Simulation summary

DFT-r2SCAN run on ThPu2C2 (R-3m) finished: interband ε2 (3 eV) = 11, interband ε2 (5 eV) = 6.1
DFT-r2SCAN run on Cu2ZrLa (P4/mmm) finished: interband ε2 (3 eV) = 13, interband ε2 (5 eV) = 7.6
DFT-r2SCAN run on BaMo3Se3 (P63/m) finished: interband ε2 (3 eV) = 14, interband ε2 (5 eV) = 12
DFT-r2SCAN run on TaPdGe (Pnma) finished: interband ε2 (3 eV) = 14, interband ε2 (5 eV) = 11
DFT-r2SCAN run on CuSrF6 (R-3m) finished: interband ε2 (0.5 eV) = 3.3, interband ε2 (0.75 eV) = 0.05, interband ε2 (1 eV) = 0.44, interband ε2 (1.25 eV) = 0.74, interband ε2 (1.5 eV) = 1.3, interband ε2 (2 eV) = 2.1
DFT-r2SCAN run on Ga8Pd3Mg3 (Immm) finished: interband ε2 (3 eV) = 14, interband ε2 (5 eV) = 5.3
DFT-r2SCAN run on AgPd2Ca3 (Cmmm) finished: interband ε2 (3 eV) = 4.4, interband ε2 (5 eV) = 3.7
DFT-r2SCAN run on AlIr4Y2Ge3 (P-4m2) finished: interband ε2 (0.5 eV) = 45, interband ε2 (0.75 eV) = 40, interband ε2 (1 eV) = 36, interband ε2 (1.25 eV) = 18, interband ε2 (1.5 eV) = 20, interband ε2 (2 eV) = 15
DFT-r2SCAN run on In2Pd2MgLi2 (R-3m) finished: interband ε2 (0.5 eV) = 43, interband ε2 (0.75 eV) = 22, interband ε2 (1 eV) = 25, interband ε2 (1.25 eV) = 23, interband ε2 (1.5 eV) = 18, interband ε2 (2 eV) = 6.8
r²SCAN+rVV10 run on CdYbBaSbP (Cmc21) finished: interband ε2 (3 eV) = 12, interband ε2 (5 eV) = 8.5
DFT-r2SCAN run on Ag2AuGe (F-43m) finished: interband ε2 (0.5 eV) = 5.8, interband ε2 (0.75 eV) = 7.2, interband ε2 (1 eV) = 14, interband ε2 (1.25 eV) = 43, interband ε2 (1.5 eV) = 44, interband ε2 (2 eV) = 28
DFT-r2SCAN run on PdTa2Ti (P4mm) finished: interband ε2 (0.5 eV) = 66, interband ε2 (0.75 eV) = 61, interband ε2 (1 eV) = 51, interband ε2 (1.25 eV) = 36, interband ε2 (1.5 eV) = 30, interband ε2 (2 eV) = 24
DFT-r2SCAN run on BaZn4 (I4/mmm) finished: interband ε2 (3 eV) = 7.7, interband ε2 (5 eV) = 4.1
DFT-r2SCAN run on Sn2PtLa (Cmcm) finished: interband ε2 (3 eV) = 17, interband ε2 (5 eV) = 9.1
DFT-r2SCAN run on Au4PtCa5 (P4/mmm) finished: interband ε2 (0.5 eV) = 19, interband ε2 (0.75 eV) = 4.5, interband ε2 (1 eV) = 3.6, interband ε2 (1.25 eV) = 15, interband ε2 (1.5 eV) = 9.2, interband ε2 (2 eV) = 8.3
DFT-r2SCAN run on AgRhLa2 (R-3m) finished: interband ε2 (3 eV) = 13, interband ε2 (5 eV) = 5.6
DFT-r2SCAN run on Mn2N (P42/mnm) finished: interband ε2 (3 eV) = 11, interband ε2 (5 eV) = 7.2
DFT-r2SCAN run on Mo2CeSi2C (P4/mmm) finished: interband ε2 (3 eV) = 16, interband ε2 (5 eV) = 10
DFT-r2SCAN run on ZnZr2Mg (Cm) finished: interband ε2 (3 eV) = 14, interband ε2 (5 eV) = 7.5
DFT-r2SCAN run on Au2NiLa2 (C2/m) finished: interband ε2 (0.5 eV) = 77, interband ε2 (0.75 eV) = 51, interband ε2 (1 eV) = 37, interband ε2 (1.25 eV) = 27, interband ε2 (1.5 eV) = 21, interband ε2 (2 eV) = 16
DFT-r2SCAN run on TiCuP2 (P4/nmm) finished: interband ε2 (3 eV) = 15, interband ε2 (5 eV) = 12
DFT-r2SCAN run on Al2ZnMg6 (P-62m) finished: interband ε2 (3 eV) = 6.4, interband ε2 (5 eV) = 1.1
DFT-r2SCAN run on Al7Pd5Y (Imm2) finished: interband ε2 (0.5 eV) = 119, interband ε2 (0.75 eV) = 73, interband ε2 (1 eV) = 42, interband ε2 (1.25 eV) = 34, interband ε2 (1.5 eV) = 24, interband ε2 (2 eV) = 16
DFT-r2SCAN run on Al2Cu4La3 (C2/m) finished: interband ε2 (0.5 eV) = 77, interband ε2 (0.75 eV) = 69, interband ε2 (1 eV) = 46, interband ε2 (1.25 eV) = 34, interband ε2 (1.5 eV) = 27, interband ε2 (2 eV) = 16
DFT-r2SCAN run on Zn3RhSr2Ge4 (P-4m2) finished: interband ε2 (3 eV) = 9.1, interband ε2 (5 eV) = 8.5
DFT-r2SCAN run on L21 AlFeNi2 finished: interband ε2 (3 eV) = 12, interband ε2 (5 eV) = 6.2
DFT-r2SCAN run on PtCuZn4 (C2/m) finished: interband ε2 (0.5 eV) = 84, interband ε2 (0.75 eV) = 56, interband ε2 (1 eV) = 26, interband ε2 (1.25 eV) = 16, interband ε2 (1.5 eV) = 11, interband ε2 (2 eV) = 11
DFT-r2SCAN run on SnPd5La2 (I4mm) finished: interband ε2 (0.5 eV) = 31, interband ε2 (0.75 eV) = 48, interband ε2 (1 eV) = 54, interband ε2 (1.25 eV) = 41, interband ε2 (1.5 eV) = 28, interband ε2 (2 eV) = 16
DFT-r2SCAN run on IrRhCr4 (F-43m) finished: interband ε2 (0.5 eV) = 156, interband ε2 (0.75 eV) = 135, interband ε2 (1 eV) = 50, interband ε2 (1.25 eV) = 37, interband ε2 (1.5 eV) = 40, interband ε2 (2 eV) = 48
DFT-r2SCAN run on RuCrCaP2 (I-4m2) finished: interband ε2 (3 eV) = 12, interband ε2 (5 eV) = 8.5
DFT-r2SCAN run on MgRuSi (P4/nmm) finished: interband ε2 (0.5 eV) = 3.4, interband ε2 (0.75 eV) = 9.1, interband ε2 (1 eV) = 15, interband ε2 (1.25 eV) = 17, interband ε2 (1.5 eV) = 36, interband ε2 (2 eV) = 18
DFT-r2SCAN run on InGa3Sn3 (P63/m) finished: interband ε2 (0.5 eV) = 349, interband ε2 (0.75 eV) = 160, interband ε2 (1 eV) = 89, interband ε2 (1.25 eV) = 56, interband ε2 (1.5 eV) = 40, interband ε2 (2 eV) = 19